Computed values

According to r²SCAN + T-matrix and Boltzmann transport, P on Al's site in wurtzite AlN [P63mc] (neutral, 1e20 defects/cm³, 300 K, relaxation-time approximation) (remark: this method missed its lab check) has a phonon frequency (below which 50% of the heat is carried) of 3.6 THz and a phonon mean free path (below which 50% of the heat is carried) of 190 nm.

According to PBEsol (partly with r²SCAN force constants) + T-matrix and Boltzmann transport, aluminum substituting for silicon in 4H-carborundum (4H polytype, hexagonal (h) Si site, charge -1, no free-carrier scattering, 1e20 defects/cm³, 300 K, relaxation-time approximation) (remark: the same calculation in r2SCAN missed its lab check on dopants that give free carriers; the defect's scattering is probably a little low) has a phonon frequency (below which 50% of the heat is carried) of 4.3 THz and a phonon mean free path (below which 50% of the heat is carried) of 1000 nm.

At the r²SCAN + T-matrix and Boltzmann transport level, lithium substituting for gallium in zinc-blende gallium monoarsenide (charge -2, no free-carrier scattering, 1e20 defects/cm³, 300 K, relaxation-time approximation) (remark: this method missed its lab check on dopants that give free carriers; the defect's scattering is probably a little low; the change in the bonds probably reaches beyond the atoms calculated) shows a phonon frequency (below which 50% of the heat is carried) of 1.4 THz and a phonon mean free path (below which 50% of the heat is carried) of 210 nm.

According to HSE06 (partly with r²SCAN force constants) + T-matrix and Boltzmann transport, niobium substituting for gallium in beta-gallium sesquioxide [C2/m] (octahedral Ga site, charge +2, no free-carrier scattering, 1e20 defects/cm³, 300 K, relaxation-time approximation) (remark: the same calculation in r2SCAN missed its lab check on dopants that give free carriers; the defect's scattering is probably a little low) has a phonon frequency (below which 50% of the heat is carried) of 2.1 THz and a phonon mean free path (below which 50% of the heat is carried) of 77 nm.

According to PBEsol (partly with r²SCAN force constants) + T-matrix and Boltzmann transport, scandium substituting for indium in IGZO (ZnInGaO4) [R3m] (ordered model, neutral, 1e20 defects/cm³, 300 K, relaxation-time approximation) (remark: the same calculation in r2SCAN missed its lab check; the real, disordered material conducts heat much less well) has a phonon frequency (below which 50% of the heat is carried) of 1.6 THz and a phonon mean free path (below which 50% of the heat is carried) of 200 nm.

According to HSE06 (partly with r²SCAN force constants) + T-matrix and Boltzmann transport, boron in an interstitial position in carbon (C) [Fd-3m] (charge -1, no free-carrier scattering, 1e20 defects/cm³, 300 K, relaxation-time approximation) (remark: the same calculation in r2SCAN missed its lab check on dopants that give free carriers; from a small supercell, whose images affect the defect strongly) has a phonon frequency (below which 50% of the heat is carried) of 5.5 THz and a phonon mean free path (below which 50% of the heat is carried) of 2300 nm.

At the r²SCAN + T-matrix and Boltzmann transport level, Ge on B's site in BN [F-43m] (charge +1, no free-carrier scattering, 1e20 defects/cm³, 300 K, relaxation-time approximation) (remark: this method missed its lab check on dopants that give free carriers; the defect's scattering is probably a little low) shows a phonon frequency (below which 50% of the heat is carried) of 12 THz and a phonon mean free path (below which 50% of the heat is carried) of 91 nm.

According to PBEsol (partly with r²SCAN force constants) + T-matrix and Boltzmann transport, carbon in an interstitial position in germanium-I (charge +1, 1 unpaired electron, no free-carrier scattering, 1e20 defects/cm³, 300 K, relaxation-time approximation) (remark: the same calculation in r2SCAN missed its lab check on dopants that give free carriers; leaves out scattering by the defect's spin or reorientation; rough, as its electronic state depends on the k-points; the host's gap nearly or wholly closes in this functional; the force constants are rough; sensitive to a small gap between the defect's levels) has a phonon frequency (below which 50% of the heat is carried) of 0.90 THz and a phonon mean free path (below which 50% of the heat is carried) of 730 nm.

At the r²SCAN + T-matrix and Boltzmann transport level, As on O's site in alpha-Al2O3 [R-3c] (charge +5, As relaxed off the site, like an interstitial beside a vacancy, no free-carrier scattering, 1e20 defects/cm³, 300 K, relaxation-time approximation) (remark: this method missed its lab check on dopants that give free carriers; the defect's scattering is probably a little low) shows a phonon frequency (below which 50% of the heat is carried) of 4.2 THz and a phonon mean free path (below which 50% of the heat is carried) of 33 nm.

At the HSE06 (partly with r²SCAN force constants) + T-matrix and Boltzmann transport level, Fe on In's site in bixbyite In2O3 [Ia-3] (S6-symmetric In site, charge +2, 3 unpaired electrons, no free-carrier scattering, 1e20 defects/cm³, 300 K, relaxation-time approximation) (remark: the same calculation in r2SCAN missed its lab check on dopants that give free carriers; the defect's scattering is probably a little low; leaves out scattering by the defect's spin or reorientation; the change in the bonds probably reaches beyond the atoms calculated) shows a phonon frequency (below which 50% of the heat is carried) of 1.4 THz and a phonon mean free path (below which 50% of the heat is carried) of 120 nm.